Simulation summary

Within PBE, Ca2NbO6Ti [P4/mmm] (keeping the Sr2TiNbO6 lattice) is found to have a mean NN distance of 2.133 Å and an average distance from the Ca site to its 12 nearest neighbors of 2.837 Å.